Simulation summary

| Compound | Theory | Remark | Hole barrier height [eV] |
|---|---|---|---|
| Fe3Ru on amorphous Al2O3 | r²SCAN with HSE06 band edges | a learned potential made the glass; doubtful | 3.76 |